{"compound": "one adsorbed Cr atom on an Cu(100) substrate", "method": "RPBE", "remark": "the same calculation in r2SCAN+rVV10 missed its lab check on barriers", "Ed (hopping, easiest direction) [eV]": 0.369}